Compound	Space group	System	Theory	(0001) out-of-plane strain [%]
HgB$_{2}$C$_{8}$N$_{8}$	P-3m1, no. 164	under biaxial strain of -3% in the (0001) plane	HSE06+D3	2.704
MgRh$_{5}$	P-62m, no. 189	under biaxial strain of +2% in the (0001) plane	r2SCAN	-1.375
Ga3Al2P2Sb3	R3m	+0.5% biaxial strain in the (0001) plane	HSE06	-0.225
YAgSeS	P3m1	+0.5% biaxial strain in the (0001) plane	r2SCAN	-0.472
CaNi4O8	R-3m	+1% biaxial strain in the (0001) plane	r2SCAN	-0.669
Nb$_{3}$MoS$_{8}$	R3m, no. 160	under biaxial strain of -3% in the (0001) plane	rVV10	1.268
4H-SiC	P6$_{3}$mc, no. 186	under biaxial strain of -3.6% in the (0001) plane	r2SCAN	0.670
Ge3Si	P3m1	+1% biaxial strain in the (0001) plane	r2SCAN	-0.239
2H delafossite YCuO$_{2}$	-	under biaxial strain of -0.5% in the (0001) plane	r2SCAN	0.324
ZnO	P3m1, no. 156	under biaxial strain of +2.4% in the (0001) plane	HSE06	-1.999
Ti$_{2}$Sn	P6$_{3}$/mmc, no. 194	under biaxial strain of +1.5% in the (0001) plane	r2SCAN	-0.495
FrKF$_{2}$	R-3m, no. 166	under biaxial strain of -2.4% in the (0001) plane	r2SCAN	2.432
CoPt2NiSi2	R3m	+0.75% biaxial strain in the (0001) plane	r2SCAN	-1.123
Al$_{4}$SiC$_{4}$	P6$_{3}$mc, no. 186	under biaxial strain of -0.75% in the (0001) plane	HSE06	0.208
TiS$_{2}$	P6$_{3}$mc, no. 186	under biaxial strain of +0.8% in the (0001) plane	r²SCAN+D3(BJ)	-0.382
Mg$_{3}$N$_{2}$	P6$_{3}$/mmc, no. 194	under biaxial strain of +2% in the (0001) plane	r2SCAN	-0.895
wurtzite MgTe	P6$_{3}$mc, no. 186	under biaxial strain of +1.5% in the (0001) plane	r2SCAN	-1.215
LuCoH6	R-3m	+0.75% biaxial strain in the (0001) plane	r2SCAN	-0.410
Sn$_{2}$O$_{3}$	R-3, no. 148	under biaxial strain of +2.4% in the (0001) plane	r²SCAN+rVV10	-2.634
GaAl$_{4}$PSb$_{4}$	R3m, no. 160	under biaxial strain of +1% in the (0001) plane	r2SCAN	-0.484
Pd$_{3}$Si$_{2}$	R-3m, no. 166	under biaxial strain of -1.2% in the (0001) plane	r2SCAN	0.859
InAl$_{3}$As$_{2}$Sb$_{2}$	R3m, no. 160	under biaxial strain of -3% in the (0001) plane	HSE06	1.647
SiGe	P-6m2, no. 187	under biaxial strain of +0.5% in the (0001) plane	r2SCAN	-0.127
HP-Bi$_{2}$O$_{3}$	P31c, no. 159	under biaxial strain of +0.8% in the (0001) plane	r2SCAN	-0.123